Computed values

substitutional B on the Si site near the interface of nitrided SiO$_2$ on 4H-SiC(11$\bar{2}$0), interface 1, depth 1.9 Å on the 4H-SiC side by TASK (remark: one site in one model; one charge is only metastable; the same calculation in HSE06 missed its lab check) => trap energy E$_T$ − E$_V$ for the +1/0 transition, with E$_V$ of 4H-SiC -0.46 eV
TiC (Fm-3m), dissolved Be, rich limits set by the pure elements or spontaneous vacancies, ignoring other compounds by PBEsol on r²SCAN geometries (remark: the same calculation in r2SCAN missed its lab check) => equilibrium activation energy for diffusion by the C vacancy mechanism, relative to its most stable site (Ti-rich limit) 2.01 eV, Q (V_C mechanism, equilibrium, C-rich, from the most stable site) 3.04 eV